Crystal  Space group  System  Method  Remark  Result
Co3Pd2  No. 12  -  MACE-MPA-0 (machine-learned potential)  -  average volume per atom 13 A^3/atom
GeSe2  No. 164  -  vdW-DF-cx  -  average DOS within approximately ±0.2 eV of the Fermi level 0.358 states/eV per atom
LaScB2S6  No. 148  -  AM05  doubtful: it includes the strain energy of another functional's geometry  formation energy per atom -1.2 eV atom⁻¹
In2AlP2As  No. 156  (0001) biaxial strain, ε = -1.5%  HSE06@PBE  -  calculated band gap 1.6 eV